At the TASK level, a near-interface V_O–H defect in the m-HfO2(001)/a-SiO2 stack (at a depth of 2.0 Å in amorphous SiO2 from interface 1) (remark: one site in one model; the passivant doesn't stay bonded at the defect; includes a wider rearrangement of the stack; the same calculation in HSE06 missed its lab check) shows a height of the +3/+1 charge-state transition level above the valence band maximum of monoclinic HfO2 of 1.95 eV.